Calculated properties

## 4H-silicon carbide, S(C), 4H polytype, charge +1, spin 1/2, on the hexagonal site of C, about Cs symmetry, nucleus: Si with 4 C at 1.87 to 1.89 Å, 3.12 Å from the atom with the most spin, mean of 2 alike
r²SCAN on HSE06 geometries results
remark: rough, as it's sensitive to the k-mesh; the isotropic part lacks core polarization
isotropic ²⁹Si hyperfine coupling a: -20.7 MHz
axial ²⁹Si hyperfine coupling b (A∥ = a + 2b): -1.49 MHz

## diamond cubic Si (Fd-3m), Au on Si's site next to interstitial Mn, charge 0, spin 2, about Cs symmetry, nucleus: Si with 3 Si at 2.33 to 2.38 Å, 1 Au at 2.44 Å and 1 Mn at 2.77 Å, 2.77 Å from the atom with the most spin
DD-PBE0 on HSE06 geometries results
remark: sensitive to the k-mesh; the isotropic part lacks core polarization
isotropic ²⁹Si hyperfine coupling a: -10.6 MHz
axial ²⁹Si hyperfine coupling b (A∥ = a + 2b): -2.47 MHz